Computed values

[HISS] rutile TiO₂ [P4₂/mnm], Tc dopant on a Ti site, total magnetic moment 0 μB for q = +3 and 1 μB for q = +2 (remark: depends on the cell's size; such barriers missed their lab check, and real ones can be far lower): electron capture barrier Eb (classical, CCD, initial charge state q = +3) = 1.06 eV, activation barrier for capture of an electron at charge +3, Marcus model = 1.03 eV
[r²SCAN ΔSCF] amorphous multicomponent oxide with In, Ga and Zn cations in a mole ratio of 5:1:6, In atom (neighbours O at 2.12, 2.15, 2.15, 2.18 and 2.34 Å; nearest metal Zn at 2.99 Å), sample 6, generated by quenching, no defect introduced (remark: not checked against measurements; a learned potential made the glass): In 3d binding energy relative to the average for indium in the defect-free film = -0.04 eV
[optB88-vdW//rev-vdW-DF2] AlH3(N(CH3)3) adsorbed on Al-terminated RuAl(100) precovered with 5.6 Cl per nm², lateral cell area: 1.07 nm² (remark: the same calculation in rev-vdW-DF2 missed its lab check on clean surfaces; the search may have missed a lower arrangement of the layer): binding energy to the surface (negative if bound) = -3.22 eV, adsorption energy penalty vs. the clean surface (positive = weaker binding) = -1.15 eV
[harmonic transition-state theory on r²SCAN+rVV10//rev-vdW-DF2] H₂ dissociation (H₂* → 2 H*) on Ru(0001) with 6.9 preadsorbed CH₃ per nm², lateral cell area: 1.02 nm² (remark: the same calculation in rev-vdW-DF2 missed its lab check on clean surfaces' barriers): log10 of the reverse reaction rate per site in s⁻¹ at unit coverages and 300 °C = 9.6, log10 of the reactive sticking probability at 300 °C, assuming no blocking by the layer = 0.0
[r²SCAN ΔSCF on r²SCAN+rVV10 geometries] fluorinated monoclinic HfO2(001), with 7.6 bridging F per nm², Cl atom (bonded to B, and to Hf of the surface) of intact adsorbed BCl3, coverage 0.95 per nm² (remark: not checked against measurements; one of several forms of this termination; the surface is metastable, as it has a lower form; partly dissociated, with a bond stretched by over 18%): ΔBE(Cl 2p3/2) vs. Cl bonded to B in BCl₃(g) = -2.48 eV, initial-state contribution to the Cl 2p3/2 core-level shift relative to Cl bonded to B in gas-phase BCl₃ = -0.77 eV, electronic relaxation part of the chlorine 2p3/2 XPS shift, referenced to Cl attached to B in BCl₃ vapour = -1.71 eV
[r²SCAN on r²SCAN+rVV10 geometries] Ir(111)-(2×2) with 0.25 ML of O in fcc sites, intact adsorbed Ti(OMe)4, surface coverage 0.98 nm⁻² (remark: a bond of the surface opens): surface work function in the presence of the adsorbate = 4.31 eV
[B3LYP-D4/C-PCM] TS2 of aqueous HF etching of the Ti-O bond in Ti(OSiH₃)₂(OH)-OSiH₃, a cluster model of a Ti silicate, 3 further explicit waters, etchant at 1 mol/L, a path on which the metal first binds the new group; at this point: H transfer: interatomic distance r(Ti-O) for the bond to the departing group = 2.067 Å, abs(ν_imag) = 606 1/cm
[HSE] α-GaN, complex formed by an In dopant on a Ga site and a Zn dopant on a Ga site, charge 0, spin 1/2, about Cs symmetry, nucleus: Zn with 4 N at 1.98 to 2.13 Å, part of the defect, 2.13 Å from the atom with the most spin: ⁶⁷Zn quadrupolar coupling constant CQ = 38.7 MHz, EFG asymmetry parameter η = 0.17, N↑ − N↓ in the atom's Voronoi cell = 0.040 electrons, Ns↑ − Ns↓ in the atom's PAW sphere = -0.012 electrons, integrated p spin density inside the atomic PAW sphere = 0.013 electrons, d contribution to the site's PAW-sphere spin magnetisation = 0.045 electrons
[PBEsol on HSE06+D3(BJ) geometries] amorphous HfO₂ film on a monolayer of MoS₂, O vacancy (charge 0; 4.2 Å into the amorphous HfO2 from the interface; nearest its centre are Hf at 2.0 Å, O at 2.1 Å and Hf at 2.1 Å) in a stack (remark: atoms' shifts narrowly missed their lab check; one small model of the interface): initial-state O 1s XPS shift produced by the defect at a single atomic site 3.3 Å from its center = -0.13 eV, initial-state Hf 4f XPS shift produced by the defect at a single atomic site 3.4 Å from its center = -0.05 eV, initial-state O 1s XPS shift produced by the defect at a single atomic site 3.6 Å from its center = 0.06 eV
[r²SCAN] 2H-AlN, Se dopant on a N site, total magnetic moment 0 μB for q = +1 and 1 μB for q = 0: generalized coordinate change ΔQ, charge states +1/0 = 2.04 amu^½ Å, largest atomic displacement between the +1 and 0 charge states = 0.20 Å
[r²SCAN+rVV10] ordered Mg₀.₇₅Cd₀.₂₅Te [P4̄3m], Bi dopant on a Te site, alloy with ordered site occupancies: distance between Bi and its nearest neighbor Te in the +3 charge state = 3.03 Å, Bi displacement from the ideal lattice site, charge state +3 = 1.51 Å, distance between Bi and its nearest neighbor Mg in the +2 charge state = 2.95 Å, Bi displacement from the ideal lattice site, charge state +2 = 0.99 Å
[LAK on r²SCAN geometries] oxygen-doped P6₃mc AlN with 1.39% substitution on the nitrogen sublattice (6.7×10²⁰ dopant atoms/cm³), periodic dopants in the neutral charge state, lattice vectors of the r2SCAN-relaxed undoped host, spin-orbit effects omitted (remark: the same calculation in HSE06 missed its lab check; the sampled k-points may miss some valleys): increase in the optical gap ΔEg,opt (undoped host, equal electron density in jellium) = 0.779 eV, optical effective mass of the undoped host with the same number of electrons added in a jellium background = 0.455 m_0, Drude plasma frequency of the pristine host with the same electron concentration and a uniform compensating background = 1.42 eV
[optB86b-vdW on r²SCAN geometries] W [Pm3̄n], vacancy-mediated Os diffusion, W-site substitutional–vacancy pair, vacancy also on the W site (remark: the same calculation in r2SCAN missed its lab check on differences between solutes): activation energy of diffusion with equilibrium vacancies = 6.76 eV, Q at fixed vacancy concentration = 3.15 eV
[r²SCAN] NiAl Σ7 (321)[1̄11] STGB (CsCl type) containing interstitial F, solute coverage 1.09 atoms/nm²: grain boundary expansion relative to the clean boundary, measured along the boundary normal = 0.21 Å
[HSE] alpha-quartz GeO₂ [P3₁21], complex formed by an Al dopant on a Ge site and a Si dopant on a Ge site, charge 0, spin 1/2, about C1 symmetry, nucleus: O with 1 Si at 1.60 Å and 1 Al at 1.70 Å, 2.72 Å from the atom with the most spin (remark: HSE06, which gave the structure, may spread the hole too far): ¹⁷O isotropic hyperfine coupling constant = -1.92 MHz, uniaxial hyperfine constant b of the oxygen-17 nucleus (A∥ = a + 2b) = -6.91 MHz, CQ(¹⁷O) = -3.82 MHz, EFG asymmetry parameter η = 0.43, N↑ − N↓ in the atom's Voronoi cell = 0.038 electrons, Ns↑ − Ns↓ in the atom's PAW sphere = 0.001 electrons
[TASK on r²SCAN geometries] InGaZnO4 (R3m) with Sn on 4% of the Zn sites (4.9×10²⁰ cm⁻³), crystal with Ga and Zn in separate layers, periodic array of neutral dopants, at the undoped r2SCAN lattice, no spin-orbit coupling (remark: not checked against measurements): dopant scattering strength for electrons 0.80 eV from the band edge at scattering vector 0.50 Å⁻¹, as rms matrix element times cell volume = 290 eV Å³
[HSE] monoclinic ZrO₂ [P2₁/c], Pb dopant on a Zr site, charge -1, spin 1/2, about C1 symmetry, nucleus: Zr with 7 O at 2.00 to 2.28 Å, 3.95 Å from the atom with the most spin (remark: this charge is never the stable one; the isotropic part is numerically unsure by about 3 MHz; the isotropic part lacks core polarization): ⁹¹Zr isotropic hyperfine coupling constant = -3.91 MHz
[PBE0-D3(BJ)/SMD//B3LYP-D4] H₃PO₄-assisted hydrolysis of the Si–N bond in the silicon nitride cluster model Si(NH₂)₂F-N(SiH₃)₂ in aqueous solution, 3 additional explicit water molecules, 1 M etchant, associative mechanism (remark: this method missed its lab check; probably overstates the barrier, as another protonated group would leave first; counts from a minimum that may not be reached; ωB97M-V's Si-N barriers are far below those from measured etch rates): largest free energy barrier at 25 °C measured from the reactants or any preceding on- or off-pathway minimum = 37.8 kJ/mol, common logarithm of the transition-state theory (TST) rate per bond per second in 1 molar etchant at 25 °C = 6.2
[ωB97M-V/SMD//B3LYP-D4] H₃PO₄ attack on the Si-O bond of Si((CH₂)₃NH₂)(OH)₂-OSiH₃ in water (cluster model of a low-k dielectric or a silane monolayer), 3 additional explicit water molecules, 1 M etchant, associative mechanism (remark: this method missed its lab check): Δ‡G at 25 °C (greatest increase from the reactants or any preceding local minimum) = 54.4 kJ/mol, common logarithm of the transition-state theory (TST) rate per bond per second in 1 molar etchant at 25 °C = 3.3, common logarithm of the per-bond second-order rate constant k2 in L mol⁻¹ s⁻¹ (Eyring theory, 25 °C, infinite dilution) = 7.2
[DFT-LDA] europium-doped tetragonal HfO₂ (space group P42/nmc) with Eu on 6.25% of its cation sites and compensating vacancies on 1.56% of its O sites, 0 GPa, Hf₃₀Eu₂O₆₃ quasirandom supercell, single configuration (remark: the same calculation in r2SCAN+rVV10 missed its lab check; the tetragonal cell is distorted, and is tetragonal only on average): ΔE relative to the polar Pca2_1 phase = 19.7 meV per formula unit
[RPBE on r²SCAN geometries] Ti₂N [P4₂/mnm], Zn interstitial (remark: not checked against measurements): dissolution energy of Zn, referenced to bulk Zn = 3.92 eV
[r²SCAN] AlOs [Pm3̄m], free-standing (100) nanofilm (thickness 0.45 nm), atomic layers: 3, termination: Al on both faces (remark: the relaxation wasn't fully converged; magnetic here, unlike the bulk, perhaps spuriously): highest atom-resolved magnetic moment = 0.17 μB, minimum local magnetic moment (negative if antiparallel to the largest) = 0.04 μB, signed sum of atomic magnetic moments in the 3-atom cell = 0.25 μB
[HSE] diamond cubic Si, complex formed by substitutional Ga and a Co interstitial, charge 0, spin 1, about C3v symmetry, nucleus: Si with 4 Si at 2.35 to 2.36 Å, 4.49 Å from the atom with the most spin, mean of 6 alike (remark: the isotropic part lacks core polarization): weakest principal silicon-29 hyperfine coupling = -4.15 MHz, middle principal silicon-29 HFC value by magnitude = -4.35 MHz, ²⁹Si HF tensor principal value Aii (largest in magnitude) = -5.64 MHz
[scalar-relativistic LDA] isolated neutral Tc–Re atom pair, lowest state found, impact parameter b = 0, vs. Ecm (remark: not checked against measurements): closest-approach distance at 300 eV = 0.940 Å, closest-approach distance at 1000 eV = 0.716 Å, closest-approach distance at 3000 eV = 0.527 Å